r2SCAN+rVV10 gives a Pca2_1 HfO2 (001) slab in vacuum (6 cation layers) (polar axis c, with 1 × (F⁻ added on the positive face and O replaced by F on the negative face) per 26 Å² cell) (remark: not checked against measurements) a polar displacement in the film's middle as a share of the bulk's (along the bulk's direction) of 110 %, a polar displacement of the cations relative to the anions in the film's middle (in-plane magnitude) of 0.008 Å and a polar displacement of the cations relative to the anions in the film's middle (toward the positive face) of 0.316 Å.

r2SCAN+rVV10 gives a Pca2_1 ZrO2 (101) slab in vacuum (6 cation layers) (polar axis c, with 1 × (OH⁻ added on the positive face and H⁺ added on the negative face) per 37 Å² cell) (remark: not checked against measurements) a polar displacement in the film's middle as a share of the bulk's (along the bulk's direction) of 115 %, a polar displacement of the cations relative to the anions in the film's middle (in-plane magnitude) of 0.232 Å and a polar displacement of the cations relative to the anions in the film's middle (toward the positive face) of 0.237 Å.